Calculated properties

With r²SCAN, we obtain for Bi2InS4I (C2/m, monoclinic) a reciprocal of the direction-averaged inverse hole effective mass of 0.782 m_0.
Calculations on C18H4Br4N4S4 (P-1, triclinic) (at 2 GPa) with HSE06+D3 (remark: doubtful) yield a reciprocal of the direction-averaged inverse hole effective mass of 1.417 m_0.